{"compound": "Ca2SrO3", "space_group": "P-3m1", "method": "DFT (PBEsol)", "Debye characteristic temperature from elastic data [K]": 561.6}
{"compound": "CsVOBr4", "space_group": "C2", "method": "DFT (PBEsol)", "Debye characteristic temperature from elastic data [K]": 106.9}
{"compound": "CaWO4", "space_group": "I41/amd", "method": "PET-OMAD-S (machine-learned potential)", "Debye characteristic temperature from elastic data [K]": 306.6, "measured": "CaWO4 (tetragonal, I41/a): Debye temperature = 348.1 K (295 K, from elastic constants, Hill average of single-crystal elastic constants)"}
{"compound": "Mg2CdZnO4", "space_group": "I-42m", "method": "DFT (PBEsol)", "Debye characteristic temperature from elastic data [K]": 392.0}
{"compound": "RbNaSc2S4", "space_group": "P-6m2", "method": "DFT (PBEsol)", "Debye characteristic temperature from elastic data [K]": 374.1}
{"compound": "CdHfN2", "space_group": "I41/amd", "method": "DFT (PBEsol)", "Debye characteristic temperature from elastic data [K]": 419.0}
{"compound": "CaHfSi2O7", "space_group": "C2", "method": "DFT (PBEsol)", "Debye characteristic temperature from elastic data [K]": 530.0}
{"compound": "Zn2SiO4", "space_group": "I-42m", "method": "AM05", "Debye characteristic temperature from elastic data [K]": 429.2, "measured": "Zn2SiO4 (willemite, R-3): Debye temperature = 815 K (298 K, calorimetric, effective value from room-temperature heat capacity)"}
{"compound": "Zr2NbMo5", "space_group": "C2/m", "method": "hybrid DFT (HSE06)", "Debye characteristic temperature from elastic data [K]": 360.4}
{"compound": "InGa3P3Sb", "space_group": "Pm", "method": "BEEF-vdW", "Debye characteristic temperature from elastic data [K]": 317.8}
{"compound": "Ag2TiInO4", "space_group": "C2/m", "method": "MACE-MPA-0 (machine-learned potential)", "remark": "not the ground state", "Debye characteristic temperature from elastic data [K]": 278.1}
{"compound": "Sc2PdCu", "space_group": "P4/mmm", "method": "optB88-vdW", "Debye characteristic temperature from elastic data [K]": 321.7}
{"compound": "Y2SiS", "space_group": "P4/mmm", "method": "DFT (PBEsol)", "Debye characteristic temperature from elastic data [K]": 401.0}
{"compound": "In2SeBr4", "space_group": "I4/mmm", "method": "rev-vdW-DF2", "Debye characteristic temperature from elastic data [K]": 130.7}
{"compound": "WMoPt2", "space_group": "P4/mmm", "method": "DFT (PBEsol)", "Debye characteristic temperature from elastic data [K]": 396.0}
{"compound": "FrLuO2", "space_group": "P63/mmc", "method": "DFT (PBEsol)", "Debye characteristic temperature from elastic data [K]": 274.0}
{"compound": "Y2Rh2Cu", "space_group": "Immm", "method": "DFT (PBEsol)", "Debye characteristic temperature from elastic data [K]": 270.9}
{"compound": "TiNbC2", "space_group": "R3m", "method": "hybrid DFT (HSE06)", "Debye characteristic temperature from elastic data [K]": 767.9}
{"compound": "Pb6S5Te", "space_group": "C2/m", "method": "DFT (PBEsol)", "Debye characteristic temperature from elastic data [K]": 214.2}
{"compound": "MgCdV2O7", "space_group": "C2", "method": "PET-OMAD-S (machine-learned potential)", "Debye characteristic temperature from elastic data [K]": 366.2}
{"compound": "CsRb4Cl5", "space_group": "Immm", "method": "DFT (PBEsol)", "Debye characteristic temperature from elastic data [K]": 163.4}
{"compound": "BeZn4S5", "space_group": "I-4m2", "method": "HISS", "Debye characteristic temperature from elastic data [K]": 414.4}
{"compound": "RbFeTe2", "space_group": "C2/c", "method": "MACE-MPA-0 (machine-learned potential)", "Debye characteristic temperature from elastic data [K]": 103.1}
{"compound": "BaPb2S3", "space_group": "Immm", "method": "DFT (PBEsol)", "Debye characteristic temperature from elastic data [K]": 176.5}